First-principles data

| crystal | case | functional | remark | result |
|---|---|---|---|---|
| single V adatom on the Zn(0001) surface | - | transition-state theory on RPBE with r2SCAN+rVV10's prefactor | the same calculation in r2SCAN+rVV10 missed its lab check on barriers | rate per path of hopping in the easiest direction (25 °C) 1.9e+06 s⁻¹; rate per path of hopping in the easiest direction (100 °C) 3.6e+07 s⁻¹; rate per path of hopping in the easiest direction (250 °C) 1e+09 s⁻¹; rate per path of hopping in the easiest direction (400 °C) 6.8e+09 s⁻¹ |
| clean (0001) surface of hexagonal La2O3 | Si atom (in H2ISi; bonded to 2 H and I, and to O of the surface) of reacted SiH2I2 (split into H2ISi (on La and O) and I (on La)), areal coverage of 0.83 per square nanometer | r2SCAN ΔSCF on r2SCAN+rVV10 geometries | not checked against measurements; other products may be lower; a little less sure, as it converged slowly | core-level Si 2p3/2 binding-energy shift (relative to Si bonded to 2 H and 2 I in gaseous SiH2I2) -1.68 eV; final-state (screening) part of the Si 2p3/2 shift (relative to Si bonded to 2 H and 2 I in gaseous SiH2I2) -0.76 eV |
| (0001) surface of β-Si3N4 with OH and NH coverages of 6.0 and 6.0 nm⁻² | Cl atom (bonded to Si; accepting 2 H bonds from O) of intact adsorbed Si2Cl6, areal coverage of 0.67 per square nanometer | PBEsol ΔSCF on r2SCAN+rVV10 geometries | its lab check passed, but had no case like this; the surface is metastable, as it has a lower form; partly dissociated, with a bond stretched by over 18%; a bond of the surface opens | core-level Cl 2p3/2 binding energy (from the vacuum level of the adsorbate-free surface, calibrated to one measured line) 203.85 eV |
| Si(100)-(2×1):Cl with one Cl on each dimer atom | etch step (*Si)2(*SiCl)SiCl + Br(g) → Si-Br-Si, with the radical bridging the two atoms whose bond has parted (Br• breaking the Si-Si dimer bond), lateral cell area of 1.18 nm² | HSE06-D3(BJ)//r2SCAN+rVV10 | this method missed its lab check on barriers; a barrierless path may exist; other bonds change too; semilocal DFT tends to lower or remove radicals' barriers; the path was followed in a higher electronic state; the saddle covers only part of the step | activation barrier (from the adsorbed state) 0.24 eV |
| amorphous InGaZnO4 | reaction Zn-O + HCl → Zn-Cl + H-O of one molecule with one Zn-O bond, at one 1.92 Å bond picked for a low transition state, with the attacked Zn bonded to 4 O, and the leaving O to 2 Ga and 1 Zn at angles of 122° and 123° to the bond | r2SCAN+rVV10 | a learned potential made the glass; other bonds change too; the molecule falls apart with no barrier; the attacked bond doesn't fully break; the energy may include a settling of the glass | zero-point correction to the reaction energy (from the free gas and the empty glass) 0.12 eV |
| amorphous oxide of In and Zn in the atomic ratio 2:1 | O atom (of a hydroxyl; neighbours Zn at 1.99 Å (which has 4 O), In at 2.15 Å (5 O), Zn at 2.32 Å (5 O); H at 0.987 Å; 0.99 Å from the defect) at interstitial H (charge +1; as a hydroxyl; nearest metals Zn at 2.3 Å, Zn at 2.4 Å, In at 2.7 Å, Zn at 2.9 Å and In at 2.9 Å) | r2SCAN | such values missed their lab check; a learned potential made the glass | quadrupole coupling C_Q of ¹⁷O -3.92 MHz; field-gradient asymmetry η 0.69 |
| interstitial H near the HfO2–GaAs(001) interface (Ga-terminated GaAs) | 5.4 Å into the GaAs from interface 2, the lower cation-terminated (001) face of GaAs against HfO2, bonded to 1 As + 1 Ga at charge +1, bonded to 1 Ga at charge -1 | TASK | one site in one model; a metastable level in HSE06; the same calculation in HSE06 missed its lab check | transition level above valence band of GaAs (+1/0) 1.17 eV |
| GaSb (space group F-43m) doped with Ge to 1.1×10²¹ cm⁻³ (6.25% substitution of Ga) | periodic doping, neutral charge state, lattice vectors held at pristine r2SCAN+rVV10 values, SOC off | LAK on r2SCAN geometries | not checked against measurements | energy of the conduction valley at L relative to the band edge (undoped host) 0.132 eV; change on doping in the energy of the conduction valley at L relative to the band edge 0.153 eV; energy of the conduction valley at 0.81 of the way from Γ to X relative to the band edge (undoped host) 0.467 eV; change on doping in the energy of the conduction valley at 0.81 of the way from Γ to X relative to the band edge 0.099 eV |